Simulation summary

Formula	Space group	Case	Theory	Remark	Magnetic moment [μ_B/atom]	experiment
tetragonal ScCuCr2S4	P4/mmm, no. 123	P = 5 GPa	RPBE	-	0.0	-
monoclinic AgCuCr2O4	C2/m, no. 12	-	DFT-LDA	-	0.8	-
tetragonal Sr3HfMn2O9	P4mm, no. 99	biaxial ε∥ = -1.5%, (001) plane	DFT-LDA	-	0.0	-
cubic Ba2OsAlO6	Fm-3m, no. 225	-	r2SCAN meta-GGA	not the ground state	0.3	-
cubic MnRhNiSn	F-43m, no. 216	-	DFT-LDA	-	1.0	MnRhNiSn (L2_1 Heusler, Fm-3m): saturation moment per atom = 1.01 μB
ZnCdCuO3	P4mm	-	r2SCAN+rVV10	-	0.0	-
cubic TiCo	Pm-3m, no. 221	biaxial ε∥ = -0.75%, (001) plane	DFT-LDA	-	0.0	-
Mn2SSe	C2/m	-	GGA-PBEsol	-	0.0	-
orthorhombic Co3Pt2Cu3Al8	Pmm2, no. 25	-	r2SCAN meta-GGA	-	0.1	-
PtCo3Si4	Amm2	-	GGA-PBEsol	-	0.2	-
CuCr2S2Te2	Cm	-2.25% biaxial strain in the (100) plane	DFT-LDA	-	0.7	-
orthorhombic FeGe2	Fmmm, no. 69	biaxial ε∥ = +2%, (001) plane	GGA-PBEsol	-	0.0	-